DFT results

[r²SCAN+rVV10] wurtzite ZnO containing 66.7 at.% magnesium relative to total cations, (0001) film at -1% biaxial strain, one quasi-random Mg32Zn16O48 cell: mean Born effective charge of Mg (perpendicular to c) = 1.85 e, mean Born effective charge of Mg (along c) = 1.92 e, mean Born effective charge of Zn (perpendicular to c) = 1.93 e, mean Born effective charge of Zn (along c) = 1.99 e, mean Born effective charge of O (perpendicular to c) = -1.88 e, mean Born effective charge of O (along c) = -1.94 e
[r²SCAN+rVV10] polar orthorhombic (Pca21) Hf0.5Zr0.5O2 with Mg on 3.12% of the cation sites and compensating vacancies on 1.56% of the O sites, (001) film at -3% biaxial strain, one quasi-random Zr16Hf15MgO63 cell: mean Born effective charge of Mg = 2.25 e, mean Born effective charge of Hf = 5.22 e, mean Born effective charge of Zr = 5.31 e, mean Born effective charge of O = -2.63 e
[r²SCAN+rVV10] Mg-doped monoclinic HfO2 (P21/c) with Mg on 3.12% of cation sites and charge-compensating vacancies on 1.56% of O sites, clamped to the polar phase's (001) plane at +2% biaxial strain, in its own lowest orientation, one quasi-random Hf31MgO63 cell: mean Born effective charge of Mg = 2.26 e, mean Born effective charge of Hf = 5.10 e, mean Born effective charge of O = -2.55 e
[r²SCAN+rVV10] tetragonal P42/nmc Hf0.5Zr0.5O2 with Mg substituting 6.25% of the cation sites and charge-compensating vacancies on 3.12% of the O sites, clamped to the polar phase's (111) plane at +2% biaxial strain, in its own lowest orientation, one quasi-random Hf15Zr15Mg2O62 cell (remark: the tetragonal cell is distorted, and is tetragonal only on average): mean Born effective charge of Mg = 2.23 e, mean Born effective charge of Hf = 5.15 e, mean Born effective charge of Zr = 5.28 e, mean Born effective charge of O = -2.59 e